Calculated properties

Boltzmann equation in r2SCAN, with Ca's mass set to 173 predicts that Ba₆SrCa₂Al₆O₁₈ (R-3m, No. 166) (temperature: 600, mass of: Ca, mass: 173.0) has an orientation-averaged phonon thermal conductivity at 600 K from the Boltzmann transport equation using r²SCAN and a modified mass for one element of 1.08 W/(m·K), a largest principal value of the r2SCAN BTE lattice thermal conductivity tensor at 600 K with the mass of one element artificially altered of 1.14 W/(m·K), a lattice thermal conductivity along the least conductive direction at 600 K (BTE, r2SCAN, one element's atomic mass modified) of 0.95 W/(m·K), a ratio of κph along the most conductive direction to that along the least conductive at 600 K with one element assigned a different mass (Boltzmann transport, r²SCAN meta-GGA) of 1.20, a mean phonon thermal conductivity of the isotopically pure crystal at 600 K from the Boltzmann transport equation in r2SCAN, with the mass of one element altered of 1.08 W/(m·K) and a r²SCAN BTE mode-averaged phonon linewidth normalized by frequency at 600 K with mass substitution on one element of 7.60 %.